Calculated properties

With DFT (r2SCAN), we obtain for Hf substituting for Ti (7-fold site) in Ti5Te4 [I4/m] (1 in 15) a substitution energy of 0.2 eV. Calculations on Pb incorporated on the As sublattice (4-fold site) in As3 Ca2 Rh4 Ti1 [P-4m2] (substituted fraction x = 1/9) with PET-OMat-S (machine-learned potential) yield a substitution energy of 1.7 eV. With MACE-MPA-0 (machine-learned potential), we obtain for Pt incorporated on the Zn sublattice in LiNbO3-type ZnTiO₃ [R3c] (substituted fraction x = 1/8) a substitution energy of 4.0 eV. Calculations on Cl incorporated on the Br sublattice in vacancy-ordered double perovskite Cs₂TeBr₆ [Fm-3m] (substituted fraction x = 1/24) with DFT-PBEsol yield a substitution energy of -0.2 eV. With DFT-PBEsol, we obtain for Sb incorporated on the As sublattice in As1 Pd1 Y1 [P4/nmm] (substituted fraction x = 1/8) a substitution energy of 0.5 eV. With GAM, we obtain for Pb incorporated on the Ir sublattice in Ir1 Sc6 Te2 [P31m] (substituted fraction x = 1/6) (remark: doubtful: it includes the strain energy of another functional's geometry) a substitution energy of 1.4 eV. Calculations on Mo incorporated on the Ni sublattice in fluorite-type NiSi₂ (substituted fraction x = 1/16) with r²SCAN+rVV10 yield a substitution energy of 1.5 eV. Calculations on N incorporated on the Ge sublattice in Ba4 Ge1 I2 Te1 [P2/m] (substituted fraction x = 1/4) with MACE-MPA-0 (machine-learned potential) yield a substitution energy of 0.5 eV. Calculations on In incorporated on the Pb sublattice (9-fold site) in F1 Pb3 Sr5 [Fmmm] (substituted fraction x = 1/12) with PET-OMAD-S (machine-learned potential) yield a substitution energy of 0.5 eV. Calculations on Si incorporated on the Al sublattice in Al1 As4 Ga1 In2 [R3m] (substituted fraction x = 1/4) with DFT-PBEsol (remark: doubtful) yield a substitution energy of 1.4 eV. Calculations on Ta incorporated on the Al sublattice in Al1 Cu1 Pt2 [P4/mmm] (substituted fraction x = 1/8) with hybrid DFT (HSE06) yield a substitution energy of 1.0 eV. With DFT-PBEsol, we obtain for La incorporated on the Er sublattice in double perovskite Cs₂NaErCl₆ (substituted fraction x = 1/4) (remark: doubtful: the cells may be in different spin or electronic states, so their differences needn't come from the stated change) a substitution energy of -1.1 eV. Calculations on Al incorporated on the Si sublattice in Mo3 Si2 V3 [R32] (substituted fraction x = 1/8) with DFT (LDA) (remark: doubtful: it includes the strain energy of another functional's geometry) yield a substitution energy of 0.9 eV. With DFT-PBEsol, we obtain for Cd substituting for In in Hf4ZnInC2 [P-6m2] (1 in 4) a substitution energy of 0.7 eV. Calculations on Lu incorporated on the Ti sublattice in O4 Sn2 Ti1 [P4₂/mbc] (substituted fraction x = 1/4) with DFT (r2SCAN) yield a substitution energy of 0.3 eV. Calculations on Bi incorporated on the Sn sublattice in As1 Mg1 P1 Sn1 [I2₁2₁2₁] (substituted fraction x = 1/8) with hybrid DFT (HSE06) (remark: doubtful: it includes the strain energy of another functional's geometry) yield a substitution energy of 1.5 eV. With SevenNet-0 (machine-learned potential), we obtain for Si incorporated on the C sublattice in C1 W2 [Pbcn] (substituted fraction x = 1/8) a substitution energy of 1.6 eV. Calculations on Mn incorporated on the vanadium sublattice in Ge3 Ti4 V1 [C2/c] (substituted fraction x = 1/4) with r²SCAN+rVV10 yield a substitution energy of 0.7 eV. Calculations on Fe incorporated on the Zn sublattice (site 2 of 2) in B1 H1 O4 Zn2 [P2₁] (substituted fraction x = 1/8) with DFT-PBEsol yield a substitution energy of 1.7 eV. With r²SCAN+D3(BJ)-ATM, we obtain for Ge incorporated on the As sublattice in As1 Sb1 Sn1 Sr2 [P-1] (substituted fraction x = 1/6) (remark: doubtful: it includes the strain energy of another functional's geometry) a substitution energy of 2.1 eV. With MACE-MPA-0 (machine-learned potential), we obtain for Cd incorporated on the Mg sublattice (next to 3 Ir and 5 Rh) in Ir1 Mg4 Rh3 [R-3m] (substituted fraction x = 1/16) a substitution energy of 0.9 eV. With PET-OMAD-S (machine-learned potential), we obtain for Au incorporated on the Ag sublattice in Ag1 In1 Ni4 [F-43m] (substituted fraction x = 1/4) (remark: not the ground state) a substitution energy of -0.2 eV. Calculations on Si incorporated on the B sublattice (next to 4 As) in As2 B4 P1 Sb1 [R3m] (substituted fraction x = 1/16) with r²SCAN+rVV10 (remark: doubtful: it includes the strain energy of another functional's geometry) yield a substitution energy of 1.9 eV. Calculations on Cl incorporated on the P sublattice in C2 In1 Nb4 P1 [P-6m2] (substituted fraction x = 1/4) with hybrid DFT (HSE06) yield a substitution energy of 1.8 eV.